[DFT (LDA)] Al3CuP2Se2 (P-4m2) (remark: doubtful): electron effective mass = 0.40 electron masses
[PBEsol+D3(BJ)] InAl4PAs4 (R3m): electron effective mass = 0.34 electron masses
[DFT-PBEsol] CaCs2I2Cl2 (I4/mmm) (remark: doubtful): electron effective mass = 0.59 electron masses
[DFT-r2SCAN] BiSrS2Cl (C2/m): electron effective mass = 0.40 electron masses
[r2SCAN+rVV10] LiLuPtSn (F-43m) (remark: doubtful): electron effective mass = 1.06 electron masses
[DFT-r2SCAN] Ga2BiAsO8 (Cmmm): electron effective mass = 0.16 electron masses
[AM05] ordered Mg0.5Cd0.25Zn0.25Se0.5S0.5 (Amm2): electron effective mass = 0.18 electron masses
[DFT-r2SCAN] ordered Cd0.25Zn0.75Se0.25Te0.75 (Amm2): electron effective mass = 0.11 electron masses
[MN15-L] Zn3Se2Te (Imm2): electron effective mass = 0.13 electron masses
[DFT-PBEsol] TaNaKRbSe4 (I-4): electron effective mass = 1.04 electron masses
[DFT-HSE06] TaIn3S4 (I-43m): electron effective mass = 0.83 electron masses
[MS-PBEl] LiVOsGe (F-43m) (remark: doubtful): electron effective mass = 0.66 electron masses
[DFT-r2SCAN] SnIn2Al2O8 (C2/m): electron effective mass = 0.32 electron masses
[DFT-PBEsol] Cu3Y2LaO6 (C2/m) (remark: doubtful): electron effective mass = 0.69 electron masses
[WC] AuRb2Cs2IBr2 (Cmmm): electron effective mass = 0.56 electron masses
[DFT-HSE06] AlCu2BSe4 (I-4): electron effective mass = 0.24 electron masses